Calculations on the (001) surface plane of orthorhombic intermetallic TiNi₂Cu [Pmmn, No. 59] (sites: 1) with RPA, on RPBE's structures yield an adsorption energy ΔE_ads of Cl at the random-phase approximation (RPA) level of -1.65 eV, an OH adsorption energy (RPA) of -0.96 eV and a RPA adsorption energy of Cl relative to that of OH of -0.69 eV.
With RPA, on RPBE's structures, we obtain for the (112) surface plane of tetragonal titanium aluminum silicide TiAl₂Si [I4/mmm, No. 139] (sites: 1) an adsorption energy ΔE_ads of Cl at the random-phase approximation (RPA) level of -1.18 eV.